Computed values

wurtzite-structure CdSe (P6₃mc) with an Cl concentration of 1.1×10²¹ cm⁻³, i.e. 6.25% of the Se replaced (neutral dopants in a periodic supercell, lattice constants fixed at the undoped r2SCAN+rVV10 values, without SOC) was studied in HSE06 on r2SCAN geometries (remark: not checked against measurements), where its number of free electrons per dopant equals 1 and its calculated band gap of the undoped host equals 1.565 eV.

GaN (P63mc) at a doping level of 2.7×10²¹ cm⁻³ (6.25% substitution of Ga by Zr) (without spin-orbit coupling, periodic arrangement of neutral dopant atoms, undoped bulk r2SCAN cell dimensions) was studied in HSE06 on r2SCAN geometries (remark: not checked against measurements; one dopant per cell can't show mixed charge states; dopant states pin the Fermi level, so the carrier count is an estimate), where its number of free electrons per dopant equals 0.66.

Within r2SCAN, Zn2SnO4 (P4122) with 3.12% of the Zn atoms replaced by Ce (7.7×10²⁰ cm⁻³) (neutral impurity under periodic boundary conditions, site surrounded by 4 O, cell held at the undoped r2SCAN lattice, without spin-orbit coupling) (remark: not checked against measurements; the relaxation didn't fully converge; one dopant per cell can't show mixed charge states) is found to have a number of free electrons per dopant of 1.

wurtzite CdSe (P63mc) with I on 2.78% of the Se sites (4.9×10²⁰ cm⁻³) (periodic array of neutral dopants, at the undoped r2SCAN+rVV10 lattice, no spin-orbit coupling) was studied in r2SCAN (remark: not checked against measurements), where its number of free electrons per dopant equals 1.

InN (P63mc) with S on 6.25% of the N sites (2.0×10²¹ cm⁻³) (periodic array of neutral dopants, at the undoped r2SCAN lattice, no spin-orbit coupling) was studied in LAK on r2SCAN geometries (remark: not checked against measurements), where its number of free electrons per dopant equals 1.

Within r2SCAN, Ga-site-doped InGaZnO4 (R3m, Si/(Si + Ga) = 4 at.%, N_Si = 4.9×10²⁰ cm⁻³) (Ga and Zn on separate crystal planes, periodically arranged neutral dopants, cell fixed to the undoped r2SCAN one, spin-orbit interaction omitted) (remark: not checked against measurements) is found to have a number of free electrons per dopant of 1.

Se-doped 3C-SiC (F-43m, 7.6×10²⁰ cm⁻³, 1.56% of C sites substituted) (without spin-orbit coupling, periodic arrangement of neutral dopant atoms, undoped bulk r2SCAN cell dimensions) was studied in HSE06 on r2SCAN geometries (remark: not checked against measurements), where its number of free electrons per dopant equals 2 and its calculated band gap of the undoped host equals 2.223 eV.

Within TASK on r2SCAN geometries, Zn-site-doped InGaZnO4 (R3m, Ti/(Ti + Zn) = 4 at.%, N_Ti = 4.9×10²⁰ cm⁻³) (Ga and Zn on separate crystal planes, periodically arranged neutral dopants, cell fixed to the undoped r2SCAN one, spin-orbit interaction omitted) (remark: not checked against measurements) is found to have a number of free electrons per dopant of 2.

Within TASK on r2SCAN geometries, Zn2SnO4 (P4122) with 1.56% of the O atoms replaced by H (7.7×10²⁰ cm⁻³) (ordered neutral dopant array, site next to 3 zinc and 1 tin atoms, undoped r2SCAN cell, site symmetry 1, no spin-orbit coupling) (remark: not checked against measurements) is found to have a number of free electrons per dopant of 1.

Within r2SCAN, Si3Ge:Bi (P-4m2, [Bi] = 3.8×10²⁰ cm⁻³, 3.12% of Ge sites) (ordered alloy, periodic dopants in charge state q = 0, undoped lattice parameters from r2SCAN, w/o SOC) (remark: not checked against measurements) is found to have a number of free electrons per dopant of 1.

Within TASK on r2SCAN geometries, α-Ga2O3 (R-3c) doped with Hf on 3.12% of the Ga sites (1.3×10²¹ cm⁻³) (without spin-orbit coupling, periodic arrangement of neutral dopant atoms, undoped bulk r2SCAN cell dimensions) (remark: not checked against measurements) is found to have a number of free electrons per dopant of 1.

Ga-site-doped InGaZnO4 (R3m, Ta/(Ta + Ga) = 4 at.%, N_Ta = 4.9×10²⁰ cm⁻³) (Ga and Zn on separate crystal planes, periodically arranged neutral dopants, cell fixed to the undoped r2SCAN one, spin-orbit interaction omitted) was studied in TASK on r2SCAN geometries (remark: not checked against measurements), where its number of free electrons per dopant equals 2.

GaP (F-43m) with Sn replacing 3.12% of the Ga atoms (7.7×10²⁰ cm⁻³) (without spin-orbit coupling, periodic arrangement of neutral dopant atoms, undoped bulk r2SCAN cell dimensions) was studied in LAK on r2SCAN geometries (remark: not checked against measurements), where its number of free electrons per dopant equals 1.

Zr-substituted GaN (P63mc, Ga-site dopant fraction 1.39%, dopant density 6.1×10²⁰ cm⁻³) (without spin-orbit coupling, periodic arrangement of neutral dopant atoms, undoped bulk r2SCAN cell dimensions) was studied in r2SCAN (remark: not checked against measurements), where its number of free electrons per dopant equals 1.

Within LAK on r2SCAN geometries, GaN (P63mc) with Hf on 2.78% of the Ga sites (1.2×10²¹ cm⁻³) (periodic array of neutral dopants, at the undoped r2SCAN lattice, no spin-orbit coupling) (remark: not checked against measurements) is found to have a number of free electrons per dopant of 1.

Zn2SnO4 (P4122) with 12.5% of the Sn sites occupied by Sb (1.5×10²¹ cm⁻³) (without spin-orbit coupling, periodic arrangement of neutral dopant atoms, undoped bulk r2SCAN cell dimensions) was studied in HSE06 on r2SCAN geometries (remark: not checked against measurements), where its number of free electrons per dopant equals 1 and its calculated band gap of the undoped host equals 3.226 eV.

Ce_Zn-doped MgZnO2 (Pmc2_1, 3.12% of Zn sites, 6.6×10^20 cm^-3) (ordered alloy, periodic dopants in charge state q = 0, undoped lattice parameters from r2SCAN, w/o SOC) was studied in TASK on r2SCAN geometries (remark: not checked against measurements; one dopant per cell can't show mixed charge states), where its number of free electrons per dopant equals 1.